Computed values

aqueous cleavage of the Si-O bond of Si(OSiH3)2(CH3)-OSiH3 (a cluster model of a low-k organosilicate) by HF with acetic acid, 3 additional explicit water molecules, 1 M preassociated etchant, associative pathway | ωB97M-V/SMD//B3LYP-D4 (remark: this method missed its lab check) | electronic energy of the product complex relative to the separated reactants: -42.9 kJ/mol
amorphous multicomponent oxide with In, Ga and Zn cations in a mole ratio of 1:4:1, O atom (bonded to 1 In and 2 Ga at 1.96 to 2.22 Å), sample 1, generated by quenching, no defect introduced | r2SCAN with semicore states (remark: such values missed their lab check; a learned potential made the glass) | quadrupole coupling C_Q of ¹⁷O: 4.23 MHz